Simulation summary

[PBEsol] wurtzite BeO in P63mc: shear modulus (Hill average) = 154.1 GPa, Young's modulus (Hill average) = 373.8 GPa, elastic constant C11 = 435.9 GPa, elastic constant C12 = 125.5 GPa, elastic constant C13 = 89.37 GPa; vs expt.: shear modulus 165.33 GPa (wurtzite, 298 K, Hill average from single-crystal constants, ultrasonic pulse), Young's modulus 400 GPa (ceramic, hot-pressed), C11 470 GPa (bromellite, 298 K), C12 126.5 GPa (bromellite, single crystal), C13 88.48 GPa (hexagonal, single crystal, 298 K)
[PBEsol] AlAs (aluminium arsenide), +1.5% [001] uniaxial strain: shear modulus (Hill average) = 39.45 GPa, Young's modulus (Hill average) = 99.80 GPa, energy relative to the unstrained cell = 1.160 meV/atom, uniaxial stress, positive in tension = 1.116 GPa, Poisson's ratio (Hill average) = 0.265; vs expt.: unstrained AlAs (F-43m): shear modulus 44 GPa, Young's modulus 116 GPa; unstrained AlAs (zincblende, F-43m): Poisson's ratio 0.3
[PET-OMAD-S (machine-learned potential)] Li4ZnCd3As4 in P-43m: shear modulus (Hill average) = 32.76 GPa, Young's modulus (Hill average) = 81.14 GPa, highest zone-centre vibration of the computed cell = 321.0 cm⁻¹, energy of mixing from LiZnAs and LiCdAs in the F-43m structure = 4.042 meV/atom, Poisson's ratio (Hill average) = 0.238, longitudinal speed of sound in a polycrystal = 4.275 km/s
[PET-OMAD-S (machine-learned potential)] AlB3P4 in P-43m, No. 215: shear modulus (Hill average) = 87.57 GPa, Young's modulus (Hill average) = 215.3 GPa, highest zone-centre vibration of the computed cell = 692.2 cm⁻¹, energy of mixing from BP and AlP in the F-43m structure = 249.1 meV/atom, Poisson's ratio (Hill average) = 0.229, Vickers hardness (empirical estimate) = 13.22 GPa
[PET-OMAD-S (machine-learned potential)] TaW in Pm-3m: shear modulus (Hill average) = 59.06 GPa, Young's modulus (Hill average) = 163.3 GPa, highest zone-centre vibration of the computed cell = 200.4 cm⁻¹, energy of mixing from W and Ta in the Im-3m structure = -74.39 meV/atom, Poisson's ratio (Hill average) = 0.383, longitudinal speed of sound in a polycrystal = 4.120 km/s
[PBEsol] Mg8SnSi3 in Pm-3m: shear modulus (Hill average) = 38.93 GPa, Young's modulus (Hill average) = 93.83 GPa, highest zone-centre vibration of the computed cell = 328.1 cm⁻¹, energy of mixing from Mg2Si and Mg2Sn in the Fm-3m structure = 13.93 meV/atom, Poisson's ratio (Hill average) = 0.205, longitudinal speed of sound in a polycrystal = 6.500 km/s
[PET-OMAD-S (machine-learned potential)] CdInGaTe4 in I-4: shear modulus (Hill average) = 16.66 GPa, Young's modulus (Hill average) = 41.45 GPa, elastic constant C11 = 38.44 GPa, elastic constant C12 = 18.74 GPa, elastic constant C13 = 21.05 GPa, elastic constant C33 = 46.01 GPa
[PET-OMAD-S (machine-learned potential)] Cd4TeS3 in P-43m, No. 215: shear modulus (Hill average) = 15.82 GPa, Young's modulus (Hill average) = 43.16 GPa, highest zone-centre vibration of the computed cell = 264.4 cm⁻¹, energy of mixing from CdTe and CdS in the F-43m structure = 28.91 meV/atom, Poisson's ratio (Hill average) = 0.364, longitudinal speed of sound in a polycrystal = 3.778 km/s